First-principles data

At the GGA-PBE level, a 2D sheet of Nb<sub>2</sub>TaO<sub>6</sub> shows a density of states within about 0.2 eV of the Fermi level of 0.176 states/eV per atom.
According to GGA-PBE, MnFeNi4Pt2 (P-4m2) has a density of states within about 0.2 eV of the Fermi level of 0.670 states/eV per atom, a spin polarisation near the Fermi level of -33.11 % and a largest spin moment on one atom of 3.461 μB.